Simulation summary

Formula, Space group, Case, Method, Remark, Result
Zr2Ni2AlSb, I-42d, -, PET-OMat-S (machine-learned potential), -, lowest zone-center optical phonon frequency (negative if imaginary) 98.09 cm^-1
Hf2LiGa, Fm-3m, -, r2SCAN+SOC, doubtful: it includes the strain energy of another functional's geometry, ΔE_f -0.1 eV/atom
Ti2TaGe, Fm-3m, -, r2SCAN, -, resistivity ρ at 300 K 33 μΩ-cm
Cd3ZnSTe3, R3m, under biaxial strain of -3% in the (11-20) plane, PBEsol, -, elastic strain energy 13.12 meV per atom; average in-plane stress (tensile positive) -2.312 GPa
B5N4Sb, I-4, -, GLLB-SC, -, harmonic mean of the directional hole effective masses 0.894 m0
AgCu2Sn2, P-6m2, -, HSE06, -, lowest zone-center optical phonon frequency (negative if imaginary) -46.46 cm^-1
AuAs, I4/mmm, -, LAK, -, electronic density of states near the Fermi level (within about 0.2 eV) 0.329 states/eV per atom; average Fermi velocity 11.38 10⁵ m/s
BaLa, P-6m2, -, PET-OMat-S (machine-learned potential), -, bulk modulus B_0 15 GPa
K2HfNbO6, Fm-3m, -, HSE06, -, electronic density of states near the Fermi level (within about 0.2 eV) 0.423 states/eV per atom
Ti3Ge, Pm-3n, -, HSE06, -, volume 16 Å^3/atom
Sc8In, I4/mmm, -, PBEsol, -, ΔE_f -0.1 eV/atom
Sc3FeO, Pm-3m, under biaxial strain of -0.5% in the (111) plane, PBEsol, -, volume 16 Å^3/atom
Ba6MgZnSe8, R32, -, HISS+SOC, -, bulk modulus B_0 38 GPa
Ba2CaPbSe4, P2/m, -, optPBE-vdW, -, ΔE_f -1.7 eV/atom
Hf2PdN, R3m, -, PBEsol, without LO-TO splitting, maximum zone-center phonon frequency (no LO-TO splitting) 534 cm^-1
RbKNaTiOF5, Imm2, -, SevenNet-l3i5+D3(BJ) (machine-learned potential), -, modulus of rigidity (Hill average) 24.79 GPa; VRH Young's modulus 62.79 GPa; maximum phonon frequency at Γ (simulation cell) 875.0 cm^-1; Hill-averaged Poisson ratio 0.266; v_L (polycrystal) 4.813 km s⁻¹; transverse acoustic velocity v_T in polycrystalline form 2.716 km s⁻¹
CrSe2, Cmcm, -, PBEsol+DMFT, -, largest screened d-shell local moment in the paramagnetic phase 0.222 Bohr magnetons; max. d-shell μ_inst 2.102 Bohr magnetons
LaNiO4, P-1, -2% uniaxial strain along [001], PBEsol, -, volume 13 Å^3/atom
Cd3HgS3Se, P3m1, -, PET-OMAD-S+D3(BJ) (machine-learned potential), -, elastic constant C44 11.64 GPa; Hill-averaged Poisson ratio 0.397; v_L (polycrystal) 3.695 km s⁻¹; transverse acoustic velocity v_T in polycrystalline form 1.525 km s⁻¹; θ_D^el 175.8 K
LiIn2NbO6, R3, -, mTASK, -, harmonic mean of the directional hole effective masses 2.409 m0
GaAl5P3As3, Pmm2, -, r2SCAN, -, theoretical VBM–CBM gap 1.5 eV
Ga5N2As2Sb, R3m, under biaxial strain of +2% in the (0001) plane, r2SCAN+D3(BJ)+SOC, -, theoretical VBM–CBM gap 0.0 eV
KNaIn2IBr3, Pm, -, HSE06, -, volume 37 Å^3/atom
PdAu2Ga, Fmmm, -, r2SCAN, -, volume 16 Å^3/atom